Computed values

crystal & space group & case & method & result \\
\hline
NaCrS$_{2}$ & P$\bar{3}$m1, No. 164 & - & LC-ωPBE & magnetic moment per atom 0.8 μB/atom \\
arsenopyrite-type IrN$_{2}$ & - & - & GLLB-SC & calculated bandgap energy 0.6 eV \\
Ga$_{4}$AlP$_{5}$ & I$\bar{4}$m2, No. 119 & at p = 6 GPa & DFT-HSE06 & strong-absorption onset (α = 10 μm⁻¹) 3.820 eV; optical reflectivity at a wavelength of 589 nm 26.06 %; n at 589 nm 3.086; optical constant k at λ = 589 nm 0.000; optical constant k at λ = 193 nm 3.148 \\
MnFe$_{5}$Co$_{2}$ & I4/mmm, No. 139 & - & MEAM (force field) & elastic stiffness coefficient c$_{44}$ 136.9 GPa; polycrystalline Poisson's ratio ν (Hill average) 0.325; longitudinal acoustic velocity (polycrystalline average) 6.073 km s⁻¹; transverse acoustic velocity v$_{T}$ in polycrystalline form 3.091 km s⁻¹; θ$_{D}$^el 454.4 K \\